Computed values

amorphous La0.61Si0.2Hf0.14Ta0.05Ox
functional: r2SCAN
remark: a learned potential made the glass
static dielectric constant: 19.6

amorphous Sn–Ge–Sb–Se (13 at.% Sn, 5 at.% Ge, 6 at.% Sb and 76 at.% Se)
functional: r2SCAN
remark: a learned potential made the glass
static dielectric constant: 13.4

amorphous In0.64Ga0.18Ge0.18Ox
functional: r2SCAN
remark: a learned potential made the glass
static dielectric constant: 13.8

amorphous In–Si–Te (17 at.% In, 22 at.% Si and 61 at.% Te)
functional: r2SCAN
remark: a learned potential made the glass
static dielectric constant: 13.5

amorphous Al0.37Ta0.35Hf0.28Ox
functional: r2SCAN
remark: a learned potential made the glass
static dielectric constant: 14.1

amorphous Al0.56Ti0.29Sc0.15Ox
functional: r2SCAN
remark: a learned potential made the glass
static dielectric constant: 14.8

amorphous Ta0.5Si0.43Ti0.07Ox
functional: r2SCAN
remark: a learned potential made the glass
static dielectric constant: 10.2

amorphous Si78B13Ca9 oxynitride with 71% N
functional: r2SCAN
remark: a learned potential made the glass
static dielectric constant: 7.77

amorphous Ga43Sn26In25W6 oxide
functional: r2SCAN
remark: a learned potential made the glass
static dielectric constant: 13.6

amorphous InSiSnWOx (In:Si:Sn:W = 76:13:6:5)
functional: r2SCAN
remark: a learned potential made the glass
static dielectric constant: 13.7

amorphous Ga28Ge28Se44
functional: r2SCAN
remark: a learned potential made the glass
static dielectric constant: 15.6

amorphous Si–Se–S (43 at.% Si, 36 at.% Se and 21 at.% S)
functional: r2SCAN
remark: a learned potential made the glass
static dielectric constant: 6.78

amorphous Hf-Si-O-N (cation ratio Hf:Si = 64:36, N/(N+O) = 0.44)
functional: r2SCAN
remark: a learned potential made the glass
static dielectric constant: 16.0

amorphous Si-Al-O-N (cation ratio Si:Al = 71:29, N/(N+O) = 0.71)
functional: r2SCAN
remark: a learned potential made the glass
static dielectric constant: 8.23

amorphous silicon-carbon-nitrogen (35 at.% Si, 16 at.% C and 49 at.% N, density 2.818 g/cm³)
functional: r2SCAN
remark: a learned potential made the glass
static dielectric constant: 9.00

amorphous Sn38Zn29Al25Ga8 oxide
functional: r2SCAN
remark: a learned potential made the glass
static dielectric constant: 13.2

amorphous Al0.54Y0.24Si0.17B0.05Ox
functional: r2SCAN
remark: a learned potential made the glass
static dielectric constant: 9.82

amorphous La0.52Nb0.33Al0.15Ox
functional: r2SCAN
remark: a learned potential made the glass
static dielectric constant: 21.3

amorphous Hf40Ta35La25 oxide
functional: r2SCAN
remark: a learned potential made the glass
static dielectric constant: 20.6

amorphous Si0.425N0.575:H (27 at.% H, density 2.203 g/cm³)
functional: r2SCAN
remark: a learned potential made the glass
static dielectric constant: 5.90

amorphous Si–O (94 at.% Si and 6 at.% O, density 2.232 g/cm³)
functional: r2SCAN
remark: a learned potential made the glass
static dielectric constant: 14.7

amorphous La0.75Si0.25Ox
functional: r2SCAN
remark: a learned potential made the glass
static dielectric constant: 20.5

amorphous Al0.7Mg0.24La0.06Ox
functional: r2SCAN
remark: a learned potential made the glass
static dielectric constant: 9.54

amorphous tin gallium indium oxide (Sn0.5Ga0.3In0.2O1.75)
functional: r2SCAN
remark: a learned potential made the glass
static dielectric constant: 14.2

amorphous Hf0.56La0.17Si0.17Y0.1Ox
functional: r2SCAN
remark: a learned potential made the glass
static dielectric constant: 16.6

amorphous Si-La-B-O-N (cation ratio Si:La:B = 71:21:8, N/(N+O) = 0.67)
functional: r2SCAN
remark: a learned potential made the glass
static dielectric constant: 11.1

amorphous Zr-O-N (N/(N+O) = 0.49)
functional: r2SCAN
remark: a learned potential made the glass
static dielectric constant: 28.2

amorphous Si-Ca-O-N (cation ratio Si:Ca = 87:13, N/(N+O) = 0.66)
functional: r2SCAN
remark: a learned potential made the glass
static dielectric constant: 7.76

amorphous Zn75In17Sn8 oxide
functional: r2SCAN
remark: a learned potential made the glass
static dielectric constant: 14.3

amorphous Ge–As–Te–Se (34 at.% Ge, 10 at.% As, 28 at.% Te and 28 at.% Se)
functional: r2SCAN
remark: a learned potential made the glass
static dielectric constant: 16.6

amorphous Si79B21 oxynitride with 33% N
functional: r2SCAN
remark: a learned potential made the glass
static dielectric constant: 4.97

amorphous Sn0.7In0.16Zr0.14Ox
functional: r2SCAN
remark: a learned potential made the glass
static dielectric constant: 15.4